Computed values

compound; symmetry; case; functional; remark; root-mean-square displacement of the atoms from their lattice sites [Å]; largest principal strain against the perfect crystal at equal volume (in any cell, uncertain by up to 2 points) [%]
Mo; Im-3m; W randomly substituted for Mo, 6.0 per 100 lattice sites; DFT (PBEsol); -; 0.00; 0.1
Ni3Al; Pm-3m; randomly located aluminum vacancy defects (V_Al), 2.9 per 100 lattice sites, or 12% of the Al sites, begun with parallel moments; DFT (PBEsol); -; 0.04; 0.2
FeSi2; P4/mmm; anti-site disordering, long-range order parameter 0.74, where 1 is ordered and 0 random, begun with parallel moments; DFT (PBEsol); not fully relaxed; 0.29; 2.8